LDA predicts that orthorhombic Ru-Ag-Cu compound Ru₂AgCu₃ (No. 38) has a density of states within about 0.2 eV of the Fermi energy of 1.111 states/eV per atom.
r2SCAN predicts that tetragonal TaVSi (tantalum vanadium silicide) (No. 129) has an a-axis lattice constant of 3.535 Å, a lattice parameter c of 6.977 Å, a density ρ of 9.900 g cm⁻³, an average nearest-neighbor distance of 2.542 Å and an average distance from Ta to its 5 nearest neighbors of 2.616 Å.
MEAM (force field) gives tetragonal Mn-Fe-Co compound Mn₂Fe₅Co (No. 107) (remark: without LO-TO splitting) a top zone-centre optical mode of 273 1/cm.
PET-OMat-S (machine-learned potential) gives tetragonal Au-Sn compound Au₈Sn(001) (No. 139) (t_film = 8.2 Å) a surface energy σ of 0.72 J m⁻².
PBEsol gives the (10-10) surface of VNi3 (P63/mmc) (8.5 Å film) a density of states within about 0.2 eV of the Fermi energy of 0.738 states/eV per atom.
HISS gives trigonal Mg-Gd-Ag compound MgGdAg (No. 157) (remark: not the ground state) a density of states within about 0.4 eV of the Fermi energy of 0.559 states/eV per atom, a spin polarization P close to the Fermi level of 5.38 % and a largest on-site spin moment of 7.409 Bohr magnetons.
r2SCAN gives La4Pd4ZnSn3 (Pm) a K_0 of 77 GPa.
HSE06 gives a Bi dopant on a Hf site (site 1 of 3) in monoclinic Hf₃SnO₈ (hafnium tin oxide) (No. 3) (1 out of 6) (remark: doubtful: it includes the strain energy of another functional's geometry) an energy of substitution of 8.98 eV.
LDA gives hexagonal InMo₄GeC₂(112̄0) (No. 187) (t_film = 7.8 Å) (remark: doubtful: it includes the strain energy of another functional's geometry) a surface energy σ of 2.48 J m⁻².
LDA gives the neutral S vacancy (site 1 of 3) in monoclinic Ag₃TeS₃ (No. 11) (28 atoms per supercell, pure elements as reference) (remark: doubtful: it includes the strain energy of another functional's geometry) an E_f of 1.25 eV.
r2SCAN predicts that orthorhombic Sr-Ag-Bi compound SrAgBi(001) (No. 62) (t_film = 12.7 Å) (remark: doubtful) has a work function φ of 2.43 eV.
HISS gives tetragonal Nb-Ru-Co-Al compound NbRu₃Co₂Al₄ (No. 99) a calculated E_g of 0.00 eV.
PET-OMat-S (machine-learned potential) gives monoclinic Ta-Nb-Mo compound TaNb₆Mo₂ (No. 12) a modulus of rigidity (Hill average) of 32.19 GPa, a Hill-averaged Young's modulus of 91.36 GPa, a ν_VRH of 0.419, a polycrystalline P-wave velocity of 4.880 km/s, a transverse elastic wave velocity in the polycrystal of 1.820 km/s and a Debye temperature from elastic constants of 236.1 K.
PBEsol predicts that the neutral Cl vacancy in cubic K₂SCl₆ (No. 225) (36-site supercell) has a calculated highest occupied to lowest unoccupied eigenvalue gap of 0.552 eV.
PBEsol predicts that the (10-11) surface of Pt4Ag (R-3m) (9.5 Å film) has a work function φ of 5.42 eV.
HSE12 predicts that the (110) surface plane of monoclinic Ba₂Sn₃O₈ (barium tin oxide) (No. 12) (t_film = 5.7 Å) has a calculated E_g of 4.03 eV.
HISS gives elpasolite CrNaK₂F₆(110) (t_film = 11.7 Å) a largest on-site spin moment of 2.583 Bohr magnetons.
HSE06+D3(BJ) predicts that trigonal HfZr₂SnSe₈ (hafnium zirconium tin selenide) (No. 164) has a calculated largest eigenvalue gap in the neighborhood of the Fermi level of 0.664 eV and a calculated highest occupied to lowest unoccupied eigenvalue gap of 0.664 eV.
r²SCAN+SOC predicts that neutral antisite Rh on the Pt sublattice in tetragonal ScRh₂PtB (scandium rhodium platinum boride) (No. 123) (30-site supercell) has a density of states within about 0.4 eV of the Fermi energy of 0.347 states/eV per atom.
r2SCAN gives tetragonal V-Fe compound VFe₈ (No. 139) (remark: doubtful) a volume of 11.8 Å³/atom.
r2SCAN gives a N dopant on an O site (site 2 of 2) in rhombohedral Sc₂VAlO₆ (scandium vanadium aluminum oxide) (No. 146) (4.17% N-doped) a M_tot per cell of 7 Bohr magnetons and a largest on-site spin moment of 1.575 Bohr magnetons.
r2SCAN gives cubic Cu₅NiSe₈ (copper nickel selenide) (No. 216) a volume of 18.9 Å³/atom.
N12-SX predicts that rhombohedral Ga₂In₃P₄Sb(112̄0) (No. 160) (t_film = 4.1 Å) has a calculated minimum direct band gap of 2.454 eV.
r2SCAN gives the neutral Se vacancy (site 3 of 3) in a sheet of GaIn₃Se₃S (32 atoms per supercell, pure elements as reference) an E_f of 2.14 eV.